Calculated properties

According to r2SCAN+rVV10, rhombohedral AuRb₈I₄Br₃ in R-3m has a mean Rb Bader volume of 30.2 Å^3, a mean Au Bader volume of 54.0 Å^3, a mean I Bader volume of 62.8 Å^3 and a mean Br Bader volume of 50.2 Å^3.